Simulation summary

Bromine at an interstitial site in tantalum nitride (TaN) [#189] (Br takes a site of N and pushes that atom out, under 1 bar each of HBr and H2, if no compound forms) was studied in r²SCAN (remark: not checked against measurements; the small cell strains the interstitial, raising its energy), where its common logarithm of the equilibrium Br-to-host atom ratio in solid solution at 100 °C equals -136.3, its common logarithm of the equilibrium Br-to-host atom ratio in solid solution at 400 °C equals -78.1 and its common logarithm of the equilibrium Br-to-host atom ratio in solid solution at 800 °C equals -51.1. Bromine at an interstitial site in dititanium nitride (Ti₂N) [#136] (under 1 bar of Br2, if no compound forms) was studied in PBEsol on rescaled r2SCAN geometries (remark: not checked against measurements), where its common logarithm of the equilibrium Br-to-host atom ratio in solid solution at 100 °C equals -52.8, its common logarithm of the equilibrium Br-to-host atom ratio in solid solution at 400 °C equals -31.3 and its common logarithm of the equilibrium Br-to-host atom ratio in solid solution at 800 °C equals -21.3. Within PBEsol on rescaled r2SCAN geometries, bromine at an interstitial site in titanium disilicide (TiSi₂) [#63] (Br takes a site of Si and pushes that atom out, under 1 bar each of HBr and H2, if no compound forms) (remark: not checked against measurements; the lowest interstitial has a host atom off its site, which may take a high barrier to reach) is found to have a common logarithm of the equilibrium Br-to-host atom ratio in solid solution at 100 °C of -109.8, a common logarithm of the equilibrium Br-to-host atom ratio in solid solution at 400 °C of -63.1 and a common logarithm of the equilibrium Br-to-host atom ratio in solid solution at 800 °C of -41.4. Br trapped at a vacancy in Pt [Fm-3m] (vacancies in equilibrium, under 1 bar of Br2, if no compound forms) was studied in r2SCAN+rVV10 on rescaled r2SCAN geometries (remark: not checked against measurements; run without spin, though r2SCAN would give the crystal moments), where its common logarithm of the equilibrium Br-to-host atom ratio in solid solution at 100 °C equals -40.4, its common logarithm of the equilibrium Br-to-host atom ratio in solid solution at 400 °C equals -23.8 and its common logarithm of the equilibrium Br-to-host atom ratio in solid solution at 800 °C equals -16.1.